Calculated properties

crystal & symmetry & system & theory & lowest optical phonon at the zone centre (negative if imaginary) [cm⁻¹] \\
\hline
MoV2S6 & R-3 & +2.4% uniaxial strain parallel to [11-20] & rVV10 & -70.53 \\
TaNb6Ag & Pm-3 & - & MACE-MPA-0 (machine-learned potential) & 83.80 \\